Simulation summary

When a defect pair of the hydrogen interstitial and gallium-site silicon (H_i–Si_Ga) in GaAs (charge +1, spin 1/2, about C3v symmetry, nucleus: As with 1 H at 1.86 Å and 3 Ga at 2.43 Å, with the most spin) is calculated with HSE06 hybrid DFT (remark: this charge is never the stable one; the isotropic part lacks core polarization; in a test radical the isotropic part was over 25% off the all-electron value), the isotropic ⁷⁵As hyperfine coupling a is 160 MHz and the axial ⁷⁵As hyperfine coupling b (A∥ = a + 2b) is 192 MHz.